DFT results

| formula | theory | remark | energy barrier for the surface reaction from the adsorbed initial state [eV] | apparent activation energy relative to the gas-phase reactant [eV] |
|---|---|---|---|---|
| the reaction cyclo[CH(SiI3)CHCHCHCH]* → cyclo[CH(SiI2)CHCHCHCH]* + I* on Si-terminated Mo5Si3(110) | r2SCAN+rVV10//rev-vdW-DF2 | the same calculation in rev-vdW-DF2 missed its lab check; an earlier saddle may be higher | 0.53 | -1.49 |